According to r2SCAN-D4//ωB97X-D3(BJ), the reaction Ru(CO)(PH₃)(g) → Ru(PH₃)(g) + CO(g) (remark: not checked against measurements; a ground state's spin is unsure; a species has a lower, rearranged form) has a bond dissociation energy at 0 K of 2.67 eV.